Calculated properties

## Al4Sb3As [P-43m], K on Al's site, an ordered alloy
HSE results
K–As nearest-neighbour bond length for charge +1: 3.06 angstrom
potassium displacement from the lattice site in the +1 charge state: 1.18 angstrom
K–As nearest-neighbour bond length for charge 0: 2.97 angstrom
potassium displacement from the lattice site in the 0 charge state: 0.98 angstrom
K–As nearest-neighbour bond length for charge -1: 2.94 angstrom
potassium displacement from the lattice site in the -1 charge state: 1.02 angstrom